Simulation summary

Calculations on rhombohedral Ba2Lu4O9Sr (space group R3, No. 146) with rVV10 (remark: doubtful: it includes the strain energy of another functional's geometry) yield a ΔH_mix relative to Ba3Lu4O9 (R3) and Sr3Lu4O9 (R3) of -10.37 meV per atom.